First-principles data

interstitial O atom close to the interface of amorphous HfO₂ with single-layer MoS₂, 0.1 Å into the monolayer MoS2 from interface 1, bonded to 1 S at charge 0, bonded to 1 H + 1 Hf at charge -2; HSE06+D3(BJ) (remark: one site in one model; the defect moves or rebonds away from this site; this method missed its lab check); (0/-2) charge transition level above the VBM of monolayer MoS₂ 1.56 eV; E_C − ε(0/-2) for monolayer MoS₂ 0.56 eV; trap energy E_T − E_V for the 0/-2 transition, with respect to the a-HfO₂ valence band 2.38 eV; trap level (0/-2) below E_C of a-HfO₂ 3.18 eV
baddeleyite-type hafnium oxide, substitutional In on the Hf site complexed with substitutional Si on the Hf site, charge 0, spin 1/2, about C1 symmetry, nucleus: Hf with 7 O at 2.03 to 2.25 Å, 2.22 Å from the atom with the most spin; HSE06 (remark: a lower, rearranged state exists); net spin within the atom's Voronoi cell -0.015 electrons; PAW-sphere s spin population of the atom -0.001 electrons; p contribution to the site's PAW-sphere spin magnetisation -0.001 electrons; d contribution to the site's PAW-sphere spin magnetisation -0.014 electrons
*SiHF₃ → *SiHF₂ + *F on the Si/Ti-terminated Ti₅Si₃(0001) facet; RPBE//rev-vdW-DF2 (remark: the program warned about an electronic state; the barrier may be too low, as DFT didn't follow the whole path; it probably has a faster way to split); activation energy from the adsorbed reactant 0.18 eV; E_a,app (from the gas-phase reactant) -0.86 eV
Lu-substituted polar orthorhombic Hf₀.₅Zr₀.₅O₂ with Lu on 6.25% of cation sites and 1.56% of the O sites vacant to compensate it, (001) film at -2% biaxial strain, one quasi-random Hf15Zr15Lu2O63 cell, uniform polarization reversal with oxygen crossing the cation planes, through Pbcm; LDA (remark: the same calculation in r2SCAN+rVV10 missed its lab check; real films switch at far lower fields); E_c,int from the path's maximum slope, forward direction 21.0 MV/cm; intrinsic coercive field from the maximum slope of the switching path, backward 19.4 MV/cm
beta-gallium oxide in #12, substitutional Li on the Ga site complexed with substitutional N on the O site, charge 0, spin 1/2, on the O site with 3 Ga at a mean 1.91 Å and the Ga site with 6 O at a mean 2.00 Å, about C1 symmetry, nucleus: Ga with 4 O at 1.80 to 1.96 Å, 2.78 Å from the atom with the most spin; HSE06 (remark: the isotropic part lacks core polarization); principal value of A(⁶⁹Ga) closest to zero -9.23 MHz; ⁶⁹Ga principal hyperfine coupling constant (second largest in magnitude) -11.6 MHz; ⁶⁹Ga principal hyperfine coupling constant (largest in magnitude) -13.0 MHz
diamond cubic Si in Fd-3m, In on Si's site next to Sn on Si's site, net spin 1 μB at charge 0 and 0 μB at charge -1; r2SCAN (remark: the pair isn't bound at some charges; such values missed their lab check); lattice relaxation energy in charge state 0, starting from the relaxed structure of charge state -1 0.06 eV; dimensionless Huang–Rhys coupling constant S for the defect relaxing in charge state 0 from its charge -1 geometry 2.9; effective mode energy in charge state 0, one-dimensional 0/-1 configuration coordinate 22 meV; lattice relaxation energy in charge state -1, starting from the relaxed structure of charge state 0 0.11 eV; dimensionless Huang–Rhys coupling constant S for the defect relaxing in charge state -1 from its charge 0 geometry 4.6; effective mode energy in charge state -1, one-dimensional 0/-1 configuration coordinate 25 meV
GeO₂ in the amorphous state, one He atom, at one cell's bottleneck, in a ring of 8 Ge and 8 O atoms, centred 2.24 Å from the nearest atom of the undisturbed glass, closest contact He to O 2.38 Å; r²SCAN+rVV10 (remark: not checked against measurements; a learned potential made the glass); percolation barrier for permeation through the glass, measured from the free gas 0.16 eV; E_TS − E_min for diffusion (TS: highest point of the easiest path through the glass, min: lowest-energy site) 0.19 eV; ΔE_ZPE for the barrier to permeation 0.04 eV
ZnO (P63mc) with Ce on 2.78% of the Zn sites (1.2×10²¹ cm⁻³), periodic array of neutral dopants, at the undoped r2SCAN lattice, site symmetry m, no spin-orbit coupling; r2SCAN (remark: not checked against measurements; another form is close in energy, and other methods may prefer it); total magnetization per dopant atom 0.93 μB; local spin moment m_Ce 0.81 μB; magnetic moment on the nearest neighbors of Ce -0.03 μB
clean Ge(001)-2×1, reaction Si3H8(g) → SiH(SiH3)2* + H* (dissociative adsorption; SiH(SiH3)2 goes to the Sn atom and H to the Ge atom) at neighbouring atoms of two dimers in one row (bare Ge and bare Sn), 2.56 nm² cell; r²SCAN+rVV10; TS distance between the Si and Sn atoms that become bonded 3.00 Å; TS distance between the H and Ge atoms that become bonded 1.75 Å; d(Si–H) at the TS (bond cleaved) 1.80 Å; lower bound on the magnitude of the imaginary frequency at the transition state 144 cm⁻¹
cubic Nb (niobium) in #229, nitrogen atoms inserted at random interstitial positions, 6.0 per 100 lattice sites, atoms at rest, averaged over directions; PBEsol + Kubo-Greenwood (remark: not checked against measurements); residual (zero-temperature) resistivity 27.0 μΩ-cm; ρ_res/c (c = defect concentration) 4.5 μΩ cm per % of sites
molybdenum atom in place of aluminum at the Σ5 [001](310) symmetric tilt grain boundary in L12 Al₃Sc, substituting for Al 2.2 Å from the boundary plane, one solute atom per 1.06 nm²; r2SCAN (remark: not checked against measurements); energy change on moving the solute from a substitutional site in bulk Al₃Sc to the segregation site -0.22 eV
chlorine interstitial defect in amorphous In-Ga-Zn oxide of metal composition In:Ga:Zn = 2:1:1, mean over sites; HSE06 (relaxed in HSE06) + transition-state theory with r²SCAN prefactors (remark: a learned potential made the glass; not checked against measurements; a lower hop is often missed; one hop doesn't show how mobile it is); log10 of the lowest-barrier hop rate per second, charge -1, Cl moving to another site, at 100 °C -8.7; log10 of the lowest-barrier hop rate per second, charge -1, Cl moving to another site, at 250 °C -2.4; log10 of the lowest-barrier hop rate per second, charge -1, Cl moving to another site, at 400 °C 1.2
B in an interstitial site of the (114) symmetric tilt grain boundary about [11̄0] in C11b MoSi₂, one solute atom per 0.81 nm²; PBEsol (remark: not checked against measurements); segregation energy for the energetically preferred site, interstitial solute in bulk MoSi₂ as reference (negative = stable segregation) -1.47 eV
substitutional In on the As site near the In-terminated InAs(001) surface covered with HfO₂, 8.2 Å into the InAs from interface 1, the upper cation-terminated (001) face of InAs against HfO2, at a site bonded to 4 In; HSE06 (remark: one site in one model; one charge is only metastable; this method missed its lab check); defect transition level above the valence band of InAs for charge 0 → -1, without lattice relaxation after the transition 0.92 eV; lattice relaxation energy following the vertical 0 → -1 transition 0.34 eV; defect transition level above the valence band of InAs for charge -1 → 0, without lattice relaxation after the transition 0.33 eV; lattice relaxation energy following the vertical -1 → 0 transition 0.26 eV; ΔQ between the relaxed geometries of charge states 0 and -1 5.0 amu^½ Å
pseudomorphic Si₀.₅Ge₀.₅/Si(001), Si atom (bonded to 1 Si at 2.36 Å and 2 Ge at 2.39 to 2.56 Å; 2.0 Å from the defect's centre; 3.5 Å into the Si0.5Ge0.5 from the interface) at a Ge vacancy (charge 0; 2.1 Å into the Si0.5Ge0.5 from the interface) in a stack; HSE06 ΔSCF (remark: atoms' shifts narrowly missed their lab check; one small model of the interface; the frozen core made Si's shifts 12% too large in test molecules); Si 2p CLS vs. the same atom with the defect absent 0.10 eV
transition state of the gas-phase ligand exchange Ta((CH3)3CN)(N(CH3)2)3 + SiH2Cl2 → Ta((CH3)3CN)(N(CH3)2)2Cl + SiH2ClN(CH3)2, singlet path, step 2 of 2; ωB97X-D3(BJ); tantalum–nitrogen distance for the bond that the reaction cleaves 2.30 Å; Ta-N MBO (bond broken on reaction) 0.42; silicon–chlorine distance for the bond that the reaction cleaves 2.33 Å; Si-Cl MBO (bond broken on reaction) 0.67; Ta–Cl distance (bond formed in the reaction) 2.61 Å; Ta-Cl Mayer bond order (bond formed by the reaction) 0.49
TiN(111), with a full layer of O in the places of the next N, and H on one O in three, Hf atom (in C12H35HfN4; bonded to 4 N, and to O of the surface) of reacted Hf(NEtMe)4 (turned into C12H35HfN4 (with H3 from the slab, on O)), coverage 0.62 per nm²; r²SCAN+rVV10 (remark: an idealized termination; other products may be lower); min. Hf-N bond distance 2.08 Å; maximum Hf–N bond length 2.25 Å; adsorbate–surface Hf–O bond length 2.05 Å; Δz above the uppermost heavy atom of the adsorbate-free surface 2.3 Å
reaction Ni(EtCp)* → Ni* + (EtCp)* on Ni/Si-terminated NiSi(010) (axes b < a < c); RPBE//rev-vdW-DF2; activation energy from the adsorbed reactant 0.81 eV
Hf adatom on Cu(110); transition-state theory on PBEsol with r²SCAN+rVV10's prefactor (remark: the same calculation in r2SCAN+rVV10 missed its lab check on barriers; the adatom is metastable, as it's lower once it enters or rearranges the surface; the adatom is partly embedded, or the surface buckles under it; the prefactor is assumed, and may be tenfold off; only a scale, as the barrier is under 3 kT); site-exchange rate per path with a top-layer atom, 25 °C 6.2e+11 s⁻¹; site-exchange rate per path with a top-layer atom, 100 °C 8.2e+11 s⁻¹; site-exchange rate per path with a top-layer atom, 250 °C 1.1e+12 s⁻¹; site-exchange rate per path with a top-layer atom, 400 °C 1.3e+12 s⁻¹
a-SiO₂ (4.1 OH/nm²), Si atom (in F2Si; bonded to 2 F, and to 2 O of the surface) of the adsorbed product of the step O-H* + O-SiF3* → (O)2SiF2* + HF (earlier: SiF4 binds at O-H and loses F as HF), coverage 0.69 per nm²; PBEsol ΔSCF on r²SCAN+rVV10 geometries (remark: not checked against measurements; one small patch, and a learned potential made the glass; the surface is metastable, as it has a lower form; the product may have lower forms); XPS chemical shift of Si 2p3/2 vs. Si bonded to 4 F in SiF₄(g) -1.80 eV
elementary step H₂O₂(ad) → OOH(ad) + H(ad) on acac-modified Ir(111) (ligand density 3.1 nm⁻²), 1.61 nm² cell, acac: acetylacetonate; rev-vdW-DF2 (remark: this method missed its lab check on clean surfaces' barriers; the layer has a lower arrangement that the search missed; the search may have missed a lower arrangement of the layer); activation energy from the adsorbed reactant 0.49 eV
AlN (aluminum nitride), substitutional Li on the Al site complexed with a vacant N site, charge -2, spin 1/2, about Cs symmetry, nucleus: Al with 4 N at 1.86 to 1.91 Å, 5.86 Å from the atom with the most spin, mean of 2 alike; HSE06; ²⁷Al C_Q -3.36 MHz; EFG asymmetry parameter η 0.86; net spin within the atom's Voronoi cell 0.009 electrons; PAW-sphere s spin population of the atom 0.002 electrons; p contribution to the site's PAW-sphere spin magnetisation 0.003 electrons; d contribution to the site's PAW-sphere spin magnetisation 0.001 electrons
SiF₃-NHSi(OH)₃ + H2O reaction in aqueous solution (Si–N cleavage, silicon nitride cluster model), 3 further explicit waters, in pure water, associative path; LC-ωPBE-D3(BJ)/SMD//B3LYP-D4 (remark: this method missed its lab check; the change with temperature is unreliable; ωB97M-V's Si-N barriers are far below those from measured etch rates); log10 of the Eyring rate constant per bond (s⁻¹) in pure water at 80 °C 8.6; log10 of the Eyring rate constant per bond (s⁻¹) in pure water at 160 °C 7.9
adsorbed W monomer on a pseudomorphic Pt double layer on Ru(0001); r²SCAN+rVV10 (remark: the added element's arrangement is assumed); d_min(adatom–Pt) at the saddle point of the lowest-energy hopping path 2.32 Å; h_TS of the easiest hop (zero at the clean surface's outermost atom) 1.70 Å; atoms-in-molecules (AIM) charge at the saddle point of the minimum-barrier hop 1.07 e; abs(m_s) of the adatom from Hirshfeld partitioning, saddle point of the lowest-barrier hop 0.51 μB
Mo3Al in Pm-3n, free-standing 0.64 nm diameter [110] nanowire, 15 atoms per repeat, as Al4Mo11; RPBE on rescaled r²SCAN geometries (remark: not checked against measurements); E − E_bulk per atom (0 K, μ of excess atoms set to that of metallic Al) 1.505 eV atom⁻¹; 0 K surface excess energy per nominal area with a metallic Al reservoir for off-stoichiometric atoms 2.52 J m⁻²
amorphous phase of In-Ga-Zn-O with 1:2:1 cation stoichiometry, 12 O atoms (those within 4 Å of the defect) at an O vacancy (charge +2; the missing O was bonded to 1 In and 2 Zn; nearest metals Zn at 2.0 Å, In at 2.0 Å, Zn at 2.1 Å, Ga at 3.5 Å and In at 3.7 Å); r2SCAN (remark: not checked against measurements; a learned potential made the glass; includes a lasting rearrangement of the glass; without the cell's charged background, about 0.2 eV higher per unit of positive charge); average initial-state O 1s BE shift vs. the same atoms in the defect-free cell 0.26 eV
Rh adatom on Fe(100); transition-state theory on RPBE (remark: the same calculation in r2SCAN+rVV10 missed its lab check on barriers); surface-diffusion hop rate per path, lowest-barrier direction, 25 °C 1.5e-08 s⁻¹; surface-diffusion hop rate per path, lowest-barrier direction, 100 °C 0.00018 s⁻¹; surface-diffusion hop rate per path, lowest-barrier direction, 250 °C 8.2 s⁻¹; surface-diffusion hop rate per path, lowest-barrier direction, 400 °C 3100 s⁻¹
MgAl2O4 spinel in Fd-3m, interstitial Ag; G0W0 from r²SCAN + r²SCAN relaxation energies (remark: a lower state may be missing; less sure for a partly filled d or f shell; the host's gap may be too narrow; not converged with the cell's size; not checked against measurements); (2+/+) defect level above the top of the valence band 1.92 eV; (+/−) defect level above the top of the valence band 7.37 eV
ordered Hf₀.₅Zr₀.₅O₂ in #7, substitutional Sc on the Hf site complexed with substitutional Sc on the Hf site, polar orthorhombic phase, Hf and Zr in alternate (001) planes, charge -1, spin 1/2, about C1 symmetry, nucleus: Sc with 7 O at 2.11 to 2.31 Å, part of the defect, 2.15 Å from the atom with the most spin; HSE06 (remark: this charge is never the stable one); net spin within the atom's Voronoi cell -0.011 electrons; PAW-sphere s spin population of the atom -0.002 electrons; p contribution to the site's PAW-sphere spin magnetisation -0.003 electrons; d contribution to the site's PAW-sphere spin magnetisation -0.011 electrons
Y adatom on W(110); r²SCAN+rVV10; d(ad–W), shortest, most stable site 2.86 Å; height h at the preferred adsorption site, above the top atom of the clean surface 2.35 Å; atoms-in-molecules (AIM) charge at the lowest-energy site 1.30 e; absolute Hirshfeld spin moment of the adatom at its most stable site 0.00 μB
zircon (ZrSiO₄), substitutional F on the O site complexed with substitutional P on the Si site, charge -1, spin 1/2, about C1 symmetry, nucleus: Zr with 7 O at 2.14 to 2.33 Å and 1 F at 2.18 Å, with the most spin; HSE06 (remark: hardly checked against measurements for such a metal; this charge is never the stable one; much of the isotropic part may be the PAW potential's error; the isotropic part is numerically unsure by about 3 MHz; the orbital term is left out, and may be large; the isotropic part lacks core polarization); zirconium-91 principal hyperfine coupling (smallest in magnitude) 39.2 MHz; ⁹¹Zr hyperfine interaction tensor eigenvalue of second-largest magnitude 62.6 MHz; ⁹¹Zr hyperfine interaction tensor eigenvalue of greatest magnitude 86.5 MHz
unsaturated bond on a Si atom bonded to three other Si atoms, close to the interface of HfO₂ on Si(001), 0.7 Å into the Si from interface 2, the lower (001) face of Si against HfO2, total charge 0, reaction: Si-H + NH3 → Si-NH2 + H2; r²SCAN + transition-state theory with a kT/h prefactor (remark: one path at one site in one model; an end point may not be fully relaxed; more than one step, with one saddle converged; the products have a lower arrangement; not checked against measurements); decadic logarithm of the ZPVE-corrected rate constant of the reverse reaction in s⁻¹ at 125 °C -2.4; decadic logarithm of the ZPVE-corrected rate constant of the reverse reaction in s⁻¹ at 400 °C 4.1